## Rb2MnSe3 (space group Cmcm)
r²SCAN + SOC results
MAE/V: 0.0048 MJ/m³
magnetocrystalline energy: 0.0055 meV per magnetic atom

## CsCuZrSe3 (space group Cmcm), electrons
r²SCAN + SOC results
remark: The undoped crystal's own electrons and holes change the coefficient by 10 μV/K or more up to 10¹⁹ per cm³ at 600 K and up to 10²⁰ at 900 K, and the second set's often at heavier doping and lower temperature too. Those values hang on the gap, and on giving electrons and holes the same relaxation time. r2SCAN usually makes a gap too narrow. HSE06 gives these bands a gap of 0.95 eV
absolute Seebeck coefficient S(T = 900 K) at doping level N = 1e+18 cm⁻³: -10 μV/K

## LiPbMnCl6 (space group P-31c)
hybrid DFT (HSE06) results
maximum magnitude of the atomic-sphere moment μ(Mn): 4.04 μ_B

## glassy Si3N4, missing nitrogen atom (V_N), mean over sites
hybrid DFT (HSE06) results
remark: this method missed its lab check in oxides; a learned potential made the glass; only 5 of 12 sites gave a value
vertical charge transition level above the VBM, charge +1 to 0: 3.71 eV
vertical (Franck–Condon) +1 → 0 transition level below the CBM: 0.57 eV

## amorphous Sb7Se72Te21
r²SCAN+rVV10 results
CN_avg: 2.135
energy of formation: 0.044 eV/atom

## amorphous Ti0.9Mg0.1O1.9 on InP
DFT (r2SCAN) results
remark: a learned potential made the glass; this method failed its lab check
density ρ of the insulating film: 3.285 g/cc
insulator's high-frequency relative permittivity ε_∞: 4.474

## antimony sulfobromide (space group Pnma)
revTPSS results
theoretical band-gap energy: 1.85 eV
observed: optical gap 2.2 eV (approximate, light absorption)

## AgZnInSe3 (space group Cm)
GW (G0W0@r²SCAN) results
theoretical minimum vertical gap between the valence and conduction bands: 1.18 eV
theoretical SOC-corrected band gap: 1.16 eV
theoretical lowest direct energy gap with spin–orbit effects: 1.16 eV

## Sc3IrPd2 (space group P4/mmm)
DFT (r2SCAN) results
Ir-site V_zz: 1.10 ×10²¹ V/m²
asymmetry parameter η of the Ir EFG tensor: 0.00
absolute value of the nuclear quadrupole coupling constant of iridium: 21.8 MHz
highest Ir NQR frequency: 10.9 MHz
Pd-site V_zz: 0.36 ×10²¹ V/m²

## silver permanganate (space group P21/c), chromium on the manganese site (Cr_Mn), in equilibrium with the phases into which the crystal would decompose
r²SCAN with HSE06 band edges results
defect formation energy at the valence band maximum (q = 0): 0.88 eV
defect formation energy at the valence band maximum (q = -1): 1.08 eV

## melt-quenched amorphous Fe-Ta-C-B (16 at.% Ta, 10 at.% C and 5 at.% B, balance Fe)
DFT (r2SCAN) results
remark: a learned potential made the glass; the density missed its lab check
E-modulus: 156.368 GPa
mean coordination by solid-angle shells: 11.950
mean bond length by solid-angle shells: 2.577 Å

## Rb2HgNbBr6 (space group R-3m)
r²SCAN+rVV10 results
Hg-site V_zz: -4.29 ×10²¹ V/m²
asymmetry parameter η of the Hg EFG tensor: 0.14
absolute value of the nuclear quadrupole coupling constant of mercury: 40.1 MHz
highest Hg NQR frequency: 20.1 MHz

## CoAuTe4 (space group C2/m)
r²SCAN+rVV10 results
absolute value of the nuclear quadrupole coupling constant of gold: 290 MHz
highest Au NQR frequency: 145 MHz

## tin(IV) pyrophosphate (space group P21/c)
DFT (r2SCAN) results
rms atomic displacement of tin per Cartesian direction at 0 K: 0.032 Å
rms atomic displacement of phosphorus per Cartesian direction at 0 K: 0.039 Å
rms atomic displacement of oxygen per Cartesian direction at 0 K: 0.059 Å

## I4mm Pb2ZrTiO6(110) [perovskite (100)] on I-42d MgGeAs2(001)
r²SCAN+rVV10 with HSE06 band edges results
remark: this method missed its lab check
conduction band offset E_c(Pb2ZrTiO6) − E_c(MgGeAs2): -0.30 eV

## γ-tristrontium tungstate, holes
r²SCAN + SOC results
remark: The holes are so heavy that they may hop rather than move in bands, which the calculation assumes
peak thermoelectric power factor per relaxation time at 900 K: 1.6 ×10¹⁰ W/(m K² s)

## amorphous In10Sb8Te82
DFT (r2SCAN) results
static dielectric constant: 33.786

## YV4Fe8 (space group I4/mmm)
r²SCAN + SOC results
MAE/V: 0.24 MJ/m³
magnetocrystalline energy: 0.022 meV per magnetic atom
μ₀H_a: 0.83 T
magnetic hardness parameter κ: 0.75
BH_max limit: 106 kJ/m³

## monolayer bismuth tellurobromide stacked on monolayer tungsten sulfoselenide
r²SCAN+rVV10 with HSE06 band edges results
conduction band offset E_c(BiTeBr) − E_c(WSeS): -1.653 eV

## PdAu2Sb4 (space group C2/m), 197Au Mössbauer spectrum
DFT (r2SCAN) results
quadrupolar splitting for Au: 0.98 mm/s
Au-site V_zz: 8.81 ×10²¹ V/m²
asymmetry parameter η of the Au EFG tensor: 0.57

## BaSr3O4 (space group Cmmm), La on Ba's site, in the growth that favours it most
r²SCAN with HSE06 band edges results
remark: further charges may be stable
defect formation energy with E_F halfway between the VBM and CBM: -1.65 eV

## CuMgP4O12 (space group C2/c), at 300 K
DFT (r2SCAN) results
κ_L,b: 2.4 W/(m K)
phonon thermal conductivity parallel to c: 2.4 W/(m K)

## ScIr2Ga (space group P4/mmm)
DFT (r2SCAN) results
Ir-site V_zz: 19.5 ×10²¹ V/m²
asymmetry parameter η of the Ir EFG tensor: 0.33

## Zr2N2Se (space group P63/mmc), holes
HSE06 + SOC results
maximum PF/τ at 600 K with a Seebeck coefficient of at least 100 μV/K in magnitude: 15 ×10¹⁰ W/(m K² s)